DFT results

When rutile TiO2 with 1 N for O and 1 F for O in 16 formula units (lowest arrangement found, stress-free, space group Fmm2, the ideal rutile cell's axes a ≤ b, single domain at 0 K and fixed strain) is calculated with r2SCAN+rVV10 with PBEsol's Born charges and ε∞ (remark: this method missed its lab check; functionals disagree over twofold along one direction; functionals disagree on how polar it is; the cell is polar, so this may be a frozen ferroelectric's response; undoped rutile TiO2 comes out much too soft), the smallest principal component of the static permittivity tensor is 163, the middle eigenvalue of ε_static is 431 and the highest principal value of the static permittivity tensor is 1240. We ran HSE06 on r2SCAN+rVV10 geometries on tetragonal P42/nmc ZrO₂ with Sm substituting 6.25% of the cation sites and charge-compensating vacancies on 1.56% of the O sites (zero stress, one Zr₃₀Sm₂O₆₃ special quasirandom structure (SQS)) (remark: not checked against measurements; 4f levels left out) and found that its HOMO energy relative to the polar Pca2_1 phase, anion-aligned is -0.13 eV and its CBM position referenced to the CBM of the polar Pca21 phase, using anion alignment is 0.72 eV. We ran PBEsol + harmonic transition-state theory on rescaled r2SCAN geometries and vibrations on chlorine diffusing interstitially in Al1 Ni1 (space group Pm-3m) (P_Cl₂ = 1 bar, hypothetical dilute solution with compound formation suppressed) (remark: not checked against measurements; the small cell strains the interstitial, raising its energy; the small cell strains the saddle, raising its energy) and found that its base-10 logarithm of the permeability in atoms per meter per second at 100 °C is -56.0, its base-10 logarithm of the permeability in atoms per meter per second at 400 °C is -23.1 and its base-10 logarithm of the permeability in atoms per meter per second at 800 °C is -7.8. When the aqueous equilibrium [Ti(OH)4(H2O)2] + C3H7NO3 ⇌ [Ti(C3H6NO3)(OH)3(H2O)] + 2 H2O (ligand, in any protonation state: L-serinate) is calculated with r2SCAN-D4/SMD//B3LYP-D4 with 12 explicit outer waters (remark: not checked against measurements, and ωB97M-V/SMD's mean absolute error on binding constants is 1.8 log units), the log K at 25 °C is 6.4. When anatase TiO2 with 1 Ge for Ti in 8 formula units (stress-free, space group P-42m, the ideal anatase cell's axes a ≤ b) is calculated with DFT (PBEsol) (remark: not checked against measurements), the cell parameter a is 3.754 angstrom, the b-axis lattice constant is 3.754 angstrom, the cell length c is 9.581 angstrom and the Vf.u. is 33.75 Å3. When a free-standing 1.24 nm diameter [111] nanowire of Ta (space group Im-3m) (19 atoms per unit cell) is calculated with r2SCAN meta-GGA (remark: magnetic here, unlike the bulk, perhaps spuriously), the average bond length change upon relaxation from the ideal cut is -2.2 % and the greatest width of the nanowire between atomic centres is 10.3 angstrom. When the H-transfer step from adsorbed CH₃CH(CH₂)OH to the Rh(111) surface, CH₃CH(CH₂)OH* → CH₃CH(CH)OH* + H* is calculated with harmonic transition-state theory on optB88-vdW//rev-vdW-DF2 (remark: the same calculation in rev-vdW-DF2 missed its lab check on barriers), the log10(k1/s⁻¹), forward step, T = 200 °C is 9.1, the log10(k1/s⁻¹), forward step, T = 300 °C is 9.8, the log10(k1/s⁻¹), forward step, T = 400 °C is 10.2 and the log10 kb (s⁻¹ per site, unit coverages) at 300 °C is 8.0. When Si(OH)₃-OZr(OH)₃ dissolved in water (unreacted, with the bond to be attacked shown as a dash) is calculated with ωB97M-V/SMD//B3LYP-D4, the WBI of the Si–O bond to the leaving group is 0.80, the intrinsic atomic orbital partial charge on the central silicon atom is 1.95 e, the partial charge on the leaving oxygen from intrinsic atomic orbital analysis is -0.96 e, the energy of the highest occupied molecular orbital is -11.077 eV and the E_LUMO (possibly a diffuse state) is 0.472 eV. We ran harmonic transition-state theory on rev-vdW-DF2 on Al(C₂H₅)Cl₂* → Al(C₂H₅)Cl* + Cl* on Al/Sc-terminated Al₃Sc(111) (remark: this method missed its lab check on barriers) and found that its log10(k1/s⁻¹), forward step, T = 200 °C is 12.0, its log10(k1/s⁻¹), forward step, T = 300 °C is 12.2, its log10(k1/s⁻¹), forward step, T = 400 °C is 12.3, its log10 kb (s⁻¹ per site, unit coverages) at 300 °C is 10.4 and its log10 of the reactive sticking coefficient at 300 °C is 0.0. When an O atom (neighbours Ga at 1.80 Å (which has 4 O), Ga at 1.92 Å (4 O), In at 2.24 Å (4 O); 1.96 Å from the defect) at an O vacancy (charge +1; the missing O was bonded to 1 In and 2 Ga; nearest metals In at 1.7 Å, Ga at 1.8 Å, Ga at 2.3 Å, Ga at 3.2 Å and Ga at 3.6 Å) in low-density amorphous structure of InGaZnO₄ at 4.75 grams per cubic centimetre is calculated with LAK on r2SCAN geometries (remark: a learned potential made the glass; this form is never the stable one in HSE06), the Ns↑ − Ns↓ in the atom's PAW sphere is 0.006 electrons and the on-site p spin magnetisation within the PAW radius is 0.043 electrons. We ran r2SCAN+rVV10//rev-vdW-DF2 on CH₃CH(CH₃)NCCHNC(C)CH₃ on Al/Co-terminated CoAl(110) (remark: the same calculation in rev-vdW-DF2 missed its lab check; the slab's lower magnetic state isn't used) and found that its formation energy E_f with respect to gaseous CH₄, NH₃ and H₂ is 8.07 eV. We ran scalar-relativistic PBE0 on the isolated neutral Mn–I diatomic system (lowest state identified, atoms colliding head-on, vs. initial relative kinetic energy) (remark: not checked against measurements) and found that its minimum interatomic separation R_min in a collision at 1000 eV is 0.619 angstrom and its minimum interatomic separation R_min in a collision at 3000 eV is 0.4421 angstrom.